First-principles data

formula, symmetry, theory, remark, isotropic shear modulus μ (Hill approximation) [GPa], Young's modulus E in the Hill approximation [GPa], stiffness matrix element C11 [GPa], stiffness matrix element C12 [GPa], stiffness matrix element C13 [GPa], stiffness matrix element C33 [GPa]
Hf2VRu, P4/mmm, SevenNet-l3i5 (machine-learned potential), not the ground state, 37.96, 105.8, 247.0, 144.0, 126.6, 208.5